{"formula": "polar orthorhombic HfO2", "case": "Li_i migration, +1 charge state", "xc": "RPA+ on r2SCAN's orbitals", "remark": "this method missed its lab check", "migration energy E_m parallel to [0 0 1] [eV]": 1.15}
{"formula": "CuSc0.9In0.1O2", "sg": "R-3m, rhombohedral", "case": "disordered solid solution", "xc": "r²SCAN", "average first-neighbour In–O interatomic distance [angstrom]": 2.17, "average first-neighbour Sc–O interatomic distance [angstrom]": 2.12}
{"formula": "Ca5Bi3F", "sg": "I4/mcm", "case": "self-trapped electron", "xc": "r2SCAN+rVV10", "remark": "no self-trapped carrier was found", "trapping energy E_trap [eV]": 0.00}
{"formula": "ScAu3O6", "sg": "P-1, triclinic", "case": "substitutional C impurity at the O site, crystallographic site 2i, (x, y, z) = (0.18, 0.14, 0.65)", "xc": "r2SCAN with HSE06 band edges", "remark": "further charges may be stable", "acceptor ionization energy (0/-1) [eV]": 1.57, "(0/-1) charge transition level below the CBM [eV]": 0.96, "(-1/-2) charge transition level above the VBM [eV]": 2.04, "(-1/-2) charge transition level below the CBM [eV]": 0.49}
{"formula": "AlNaGe (1 0 1)", "sg": "P4/nmm, tetragonal", "case": "Na-terminated, with Al beneath", "xc": "r²SCAN", "work function φ [eV]": 2.65}
{"formula": "TaO2 (0 1 0)", "sg": "Pbca, orthorhombic", "case": "terminated by half a plane of O, with Ta, O, O, Ta, 2 O and Ta beneath", "xc": "r²SCAN", "work function φ [eV]": 5.04}
{"formula": "Ba3YB9O18", "sg": "P63/m", "case": "neutral O vacancy, site 12i at 0.12 0.62 0.58, O-rich", "xc": "r²SCAN", "formation energy E_f [eV]": 5.76}
{"formula": "theta-TaN", "case": "dilute solid solution of nickel", "xc": "r²SCAN", "remark": "it replaces Ta; with a chemical potential of -1.59 eV for the replaced atom", "heat of solution ΔH_sol from the pure element [eV]": 2.18}
{"formula": "CaSb2", "sg": "P21/m", "case": "(10-2) surface, ending in Sb over Sb and Ca", "xc": "r2SCAN+rVV10", "change in distance of the outermost Sb atoms from the slab midplane on relaxation [angstrom]": 0.13}
{"formula": "C16H10N4O8Zn2", "sg": "P21/c", "case": "(10-1) surface, ending in 2 O (out of H2O4) over half a plane of C, H2O2 (out of H2O4) and CN, from the bulk band edges", "xc": "r2SCAN+rVV10", "EA [eV]": 3.98}
{"formula": "VO5As", "sg": "Pnma, orthorhombic", "xc": "r²SCAN", "calculated direct band gap [eV]": 2.28}
{"formula": "UNi2Ge2", "sg": "I4/mmm", "case": "(001) surface, ending in half a plane of U over Ge", "xc": "r²SCAN", "work function φ [eV]": 2.91}